DFT results

TaW2MoN4 in P3m1, -1.2% biaxial strain in the (0001) plane; DFT-PBEsol; density of states within about 0.2 eV of the Fermi level: 0.698 states/eV per atom; energy relative to the unstrained cell: 3.280 meV/atom; mean in-plane stress, positive in tension: -3.706 GPa
Hf6AlBSb in P-6, no. 174; DFT-PBEsol; volume: 18.9 Å³ per atom
RhCo2Ni in Pmm2, no. 25, [010] axis strained uniaxially by +1.2%; DFT-PBEsol; density of states within about 0.2 eV of the Fermi level: 1.046 states/eV per atom; spin polarisation near the Fermi level: -42.18 %; largest spin moment on one atom: 1.895 μB
Mg2MoN2Br in P-6m2, no. 187; PET-MAD-S 1.6 (machine-learned potential); volume: 13.6 Å³ per atom
TiReFeCo in P4mm, no. 99; DFT (LDA); density of states within about 0.2 eV of the Fermi level: 1.319 states/eV per atom; mean Fermi velocity: 1.778 10⁵ m/s; spin polarisation near the Fermi level: -27.28 %; largest spin moment on one atom: 1.220 μB
Co10NiAg in P3m1, no. 156; DFT-PBE; density of states within about 0.4 eV of the Fermi level: 0.951 states/eV per atom; spin polarisation near the Fermi level: -63.96 %; largest spin moment on one atom: 1.729 μB
ordered Zr0.5Ti0.5Si in P21/m, no. 11; r2SCAN+rVV10; theoretical band gap: 0.00 eV
Ga3AlSb4 in Cm; DFT-PBEsol; density: 5.235 g/cm³; mean distance to the nearest neighbour: 2.645 Å; lattice constant a: 16.07 Å; lattice constant b: 4.318 Å; lattice constant c: 7.470 Å; β of the conventional cell: 117.7 °